Simulation summary

| crystal | system | theory | TS bond length of the new Ga-N bond [Å] | TS bond length of the new C-Al bond [Å] | saddle-point distance R(Ga···C) of the bond broken in the reaction [Å] |
|---|---|---|---|---|---|
| bare AlN(11-20) | reaction Ga(C2H5)3(g) → Ga(C2H5)2* + C2H5* (dissociative adsorption; Ga(C2H5)2 goes to the N atom and C2H5 to the Al atom) at two bonded surface atoms (bare Al and bare N), simulation cell of area 1.07 nm² | r2SCAN+rVV10 | 1.92 | 2.13 | 2.39 |